formula; space group; system; functional; remark; result
three-coordinated Si defect (2 × Si, 1 × O neighbors) near the interface of Si(001) with HfO2; -; top interface HfO2/Si(001), no. 1, 0.5 Å on the Si side; TASK; "one site in one model; the same calculation in HSE06 failed its lab check"; defect effective U parameter centered on charge state 0 0.94 eV
bare a-InGaZnO4 surface; -; "Cl atom (in a molecule with no bond to the surface; bonded to 2 F) of intact adsorbed ClF3, θ = 0.86 nm⁻²"; HSE06 ΔSCF on r2SCAN+rVV10 geometries; "not checked against measurements; one small patch, and a learned potential made the glass; partly dissociated, with a bond stretched by over 18%; at best metastable, as a reacted form is lower; less sure, as electrons probably drifted into a level that the hole pulls down; a charge-transfer final state, so the main line may lie higher"; Cl 2p3/2 XPS peak shift in binding energy, referenced to Cl with 3 bonded F neighbours in ClF3 vapour -2.88 eV
decomposition SiF2CH3* → SiFCH3* + F* over Si-terminated PtSi(011), indexed with b < a < c; -; -; RPBE//rev-vdW-DF2; -; forward activation barrier from the adsorbed reactant 0.90 eV
monoclinic (P21/c) Hf0.5Zr0.5O2 with Ge on 6.25% of the cation sites; -; clamped to the polar phase's (111) plane at +3% biaxial strain, in its own lowest orientation, one quasi-random Hf15Zr15Ge2O64 cell; r2SCAN+rVV10; -; "effective coordination number around O 3.3; average first-shell bond length of O 2.115 Å"
Br⁺ fragment ion production via e⁻ + TiClBr2 → TiClBr + Br⁺ + 2e⁻ in the gas phase; -; -; PBE0-D3(BJ)//ωB97X-D3(BJ); not checked against measurements; reaction threshold energy from thermochemistry at 0 K 15.54 eV
InGaZnO4 (R3m) with Sc on 25% of the In sites (3.1×10²¹ cm⁻³); -; crystal with Ga and Zn in separate layers, periodic array of neutral dopants, at the undoped r2SCAN lattice, no spin-orbit coupling; LAK on r2SCAN geometries; the same calculation in HSE06 missed its lab check; calculated Δ(EC − EV) on doping for the host-like band edges 0.275 eV
isolated system of one neutral fluorine atom and one neutral neon atom; -; state: lowest found, ratio: interaction energy / unscreened nuclear repulsion energy; scalar-relativistic r2SCAN; not checked against measurements; "φ(r = 2.2 Å) 2.01e-05; φ(r = 2.4 Å) -2.73e-05"
amorphous HfO2 surface bearing 6.7 OH groups per nm²; -; reaction O-H* + Hf(NO3)4 → O-Hf(NO3)3* + HNO3, 1.19 nm² supercell; HSE06-D3(BJ)//r2SCAN+rVV10; "r2SCAN+rVV10 missed its lab check on barriers; one patch of a glass that a learned potential made"; ETS − E(separated reactants) -1.49 eV
gas-phase dissociation GaCl3(py)⁻ → GaCl2(py)⁻ (as loosely held pieces) + Cl; -; py: pyridine; ωB97M-V//ωB97X-D3(BJ); not checked against measurements; D(0 K) 3.39 eV
diamond cubic Si; Fd-3m; Au on Si's site next to C on Si's site, net spin 0 μB at charge +1 and 1 μB at charge 0; HISS; such barriers missed their lab check, and real ones can be far lower; "Eb (Marcus), electron capture, q = +1 1.82 eV; classical hole capture barrier at charge 0 from the configuration coordinate diagram 0.15 eV; non-radiative hole-capture barrier by Marcus theory, starting from charge state 0 0.10 eV"
free-standing HfO2 slab (parent phase: polar orthorhombic Pca21, orientation: (001), cation layers: 6); -; polar axis c, 1×2 cell, with 2 × (OH⁻ added on the positive face and H⁺ added on the negative face), doped with 1 Zr for Hf per 52 Å² cell, dopants in the middle layers; LDA on r2SCAN+rVV10 geometries; "not checked against measurements; sensitive to the arrangement of H; its sign can depend on which middle layer the dopants took"; change in the vacuum level difference across the slab relative to the undoped slab (positively polarised face minus negatively polarised face) 0.01 eV
gas-phase electron–WOBr collision process yielding the WBr⁺ fragment ion, a neutral O atom and 2 free electrons; -; -; PBE0-D3(BJ)//ωB97X-D3(BJ); not checked against measurements; reaction threshold energy from thermochemistry at 0 K 15.16 eV
an isolated pair of neutral Zn and Sr atoms; -; lowest electronic state found, spin-unrestricted; scalar-relativistic Hartree-Fock; unlike r2SCAN's; Nα − Nβ at R = 2.8 Å 2
hydroxylated (0001) surface of α-Al2O3 with a bridging OH density of 15.3 nm⁻²; -; "C atom (in a molecule with no bond to the surface; bonded to H and 2 C) of intact adsorbed hexafluoroacetylacetone (enol), θ = 0.73 nm⁻²"; r2SCAN+rVV10; at best metastable, as a reacted form is lower; "length of the C–H bond 1.08 Å; shortest C–C bond length 1.36 Å; d_max(C–C) 1.42 Å; vertical offset Δz from the highest non-H atom of the pre-adsorption surface 3.0 Å"
post-reactive complex in the gas-phase abstraction reaction of H atoms with InF3 to give InF2 and HF; -; 2S+1 = 2; PBE0-D3(BJ)//ωB97X-D3(BJ); not checked against measurements; enthalpy minus the summed enthalpies of the isolated reactants, all at 298 K -192.3 kJ/mol
hexagonal zinc oxide; P63mc; substitutional Ca on the Zn site at the (11-20) prismatic stacking fault, R = 1/2[1-101], q = 0; DFT-r2SCAN; -; "Q_Bader(Ca), site nearest the fault plane 1.55 e; dNN(Ca), site closest to fault plane 2.182 Å; Bader charge of Ca far from the fault 1.54 e; distance between Ca and its closest neighboring atom, far from the fault 2.186 Å; V_rel (far from the fault) 8.8 Å3"
amorphous SiCN:H with a hydrogen content of 39 at.% (simulation cell Si36N22C28H54); -; reaction Si-CH3 + HBr → Si-Br + CH4 of one molecule with one Si-CH3 bond, for one representative 1.86 Å Si–C bond, attacked Si coordinated by 2 N and 2 C, leaving C by 3 H and 1 Si, at 110°, 111° and 112° to the breaking bond; PBE0-D3(BJ) on r2SCAN+rVV10 geometries; "the same calculation in r2SCAN+rVV10 missed its lab check on reaction energies; the glass is a bond-switching model"; reaction energy (relative to the gas-phase molecule and pristine glass, by-product in the gas phase, negative if exothermic) -1.23 eV
bixbyite In2O3; Ia-3; Os on In's site, in its lowest form at each charge; DD-r2SCAN; "its two charges lie on unlike sites or axes; not checked against measurements"; "triple donor level (3+/2+) above Ev 0.82 eV; rate of change with pressure of ET − EV for the (+3/+2) level -21 meV/GPa; pressure coefficient of the (+3/+2) transition level relative to the conduction band, as depth below the CBM 57 meV/GPa"
a 3-atom Ir cluster on TiN(111), with a full layer of O in the places of the next N; -; lowest form found, unreacted with the surface; RPBE; "the same calculation in r2SCAN+rVV10 missed its lab check; rests on an intact structure that is metastable against reacting with the surface; a cluster changed between flat and heaped in this method; the flat form may be barely stable, or a saddle; an idealized termination"; "Eb/n relative to isolated adatoms (positive = attractive) 2.20 eV; energy per metal atom referenced to the bulk phase of the metal 3.43 eV; binding energy per atom relative to free atoms (positive = bound) 3.10 eV"
OH⁻ attack on SiH(SiH3)2–F (molecular model of silicon after a halogen etch) in water with rupture of the Si–F bond; -; 3 additional explicit H₂O, etchant at 1 mol L⁻¹, associative reaction path; ωB97M-V/SMD//B3LYP-D4; "this method missed its lab check; rough, as its top isn't a saddle"; "gas-phase electronic contribution to the activation free energy at 25 °C -46.3 kJ/mol; continuum solvation contribution to the Gibbs energy of activation at 25 °C 17.0 kJ/mol; zero-point correction to the Gibbs free energy barrier at 25 °C 10.7 kJ/mol; thermal enthalpy contribution to the Gibbs free energy of activation at 25 °C -1.0 kJ/mol; entropic component of the activation free energy (−TΔS, 25 °C) 53.3 kJ/mol"
scission of the germanium–oxygen bond in Ge(OH)3-OSi(OH)3 (a molecular model for the oxide of SiGe) by HCl in water; -; 3 extra explicit H2O, [preassociated etchant] = 1 M, associative mechanism; ωB97M-V/SMD//B3LYP-D4; this method missed its lab check; "ΔE_elec of the reactant complex vs. separated reactants -68.6 kJ/mol; ΔE_elec of TS1 (Ge-Cl formation) vs. separated reactants -63.6 kJ/mol; ΔEel (separated reactants → INT1 adduct) -63.4 kJ/mol; ΔE(TS2, H transfer) relative to separated reactants -42.1 kJ/mol; ΔEel(separated reactants → adduct IM2) -46.2 kJ/mol; TS3 electronic energy (Ge-O bond breaks, vs. free reactants) -38.2 kJ/mol"
cubic molybdenum; Im-3m; pure shear stress on the (123) plane in the [11-1] direction; RPBE; not checked against measurements; engineering shear strain at peak shear stress 24.5 %
C15 Ni2Y; -; after r2SCAN structural relaxation; r2SCAN + Boltzmann transport with a constant relaxation time; "this method missed its lab check on Hall coefficients for a constant mean free path; the mean Hall coefficient's sign depends on the scattering that is assumed"; ordinary low-field Hall coefficient RH at 295 K (negative for electrons) 2.85 ×10⁻¹⁰ m³/C
H2 precursor or reactant on an unpassivated β-Ga2O3(010) surface; -; adsorbed as the whole molecule, 0.73 per square nanometre; r2SCAN+rVV10; "the surface is metastable, as it has a lower form; at best metastable, as a reacted form is lower in r2SCAN+rVV10"; adsorption energy E_ads (negative = exothermic) -0.26 eV